First-principles data

Formula, System, Theory, Remark, Core-level O 1s binding-energy shift (relative to its element's mean in the defect-free film) [eV]
underdense amorphous InGaZnO4 of density 5.24 g/cm³, "O atom (neighbours Ga at 1.86 Å (which has 4 O), Ga at 1.92 Å (5 O), In at 2.09 Å (4 O); 2.96 Å from the defect) at an O vacancy holding one H (charge +1; as H on metal; the missing O was bonded to 2 In and 2 Zn; nearest metals Zn at 1.7 Å, In at 2.3 Å, Zn at 2.4 Å, In at 2.8 Å and Zn at 4.3 Å)", LAK ΔSCF on r2SCAN geometries, "not checked against measurements; a learned potential made the glass; includes a lasting rearrangement of the glass; without the cell's charged background, about 0.2 eV higher per unit of positive charge", -0.26